DFT results

Crystal & Symmetry & System & Functional & Average outward breathing displacement of the defect's nearest neighbours [Å] & max. displacement of host atoms [Å] \\
\hline
WPt9Cu2 & #123 & neutral vacancy on the platinum sublattice (site 1 of 4), 48-site supercell & r²SCAN & -0.077 & 0.104 \\